DFT results

Crystal & System & Theory & Remark & Result \\
\hline
(2×1) Si$_{0.5}$Ge$_{0.5}$(100) with one hydrogen atom chemisorbed on each atom of the surface dimers & etch step (*Ge)(*GeH)(*Si)SiH + HCl(g) → (*GeH)(*Si)SiHCl + *GeH (HCl breaking the Si-Ge back bond), at the Si that starts bonded to H at 1.49, Si at 2.36, Ge at 2.40 and Ge at 2.45 Å, whose 2.40 Å bond breaks, 1.22 nm² cell & r2SCAN+rVV10 & one random arrangement of the alloy & zero-point energy correction to the barrier relative to the adsorbed reactant -0.06 eV; zero-point energy correction to the TS energy with respect to the isolated reactants -0.03 eV; zero-point energy term in the adsorption energy of the pre-reaction complex 0.03 eV; zero-point energy correction to the reaction energy relative to the separated reactants 0.06 eV \\
β-Si3N4(0001) with 6.0 NH2 and 6.0 NH per nm² & reaction N-MoCl4* + NH3 → N-MoCl3(NH2)* + HCl (co-reactant's ligand exchange; following N-H* + MoCl5 → N-MoCl4* + HCl; the grafted Mo is bonded to one N of the surface; one surface proton has also moved), 1.50 nm² cell & r2SCAN+rVV10 & - & ZPE correction to the activation barrier, relative to the adsorbed state -0.16 eV; ZPE correction to the transition state energy, referenced to the separated reactants -0.04 eV; ZPE shift of the initial-state adsorption energy (before reaction) 0.12 eV \\
hydrogen-terminated silicon (110) with one Si-H bond per top-layer atom & etch step (*Si)(*SiH)2SiCl + HCl(g) → (*SiH)2SiCl2 + *SiH (HCl breaking the Si-Si back bond), 1.25 nm² cell & r2SCAN+rVV10 & - & zero-point energy correction to the barrier relative to the adsorbed reactant -0.05 eV; zero-point energy correction to the TS energy with respect to the isolated reactants -0.03 eV; zero-point energy term in the adsorption energy of the pre-reaction complex 0.02 eV; zero-point energy correction to the reaction energy relative to the separated reactants 0.06 eV \\
α-cristobalite SiO2(101) with 4.9 single silanols per nm² & etch step (*O)SiF3 + CF4(g) → *OCF3 + SiF4(g) (CF4 breaking the last Si-O back bond; once the site has reacted with 2 HF), 1.63 nm² cell & r2SCAN+rVV10 & - & zero-point energy correction to the barrier relative to the adsorbed reactant 0.00 eV; zero-point energy correction to the TS energy with respect to the isolated reactants 0.02 eV; zero-point energy term in the adsorption energy of the pre-reaction complex 0.02 eV; zero-point contribution to ΔE$_{rxn}$ from separated reactants to separated products 0.00 eV \\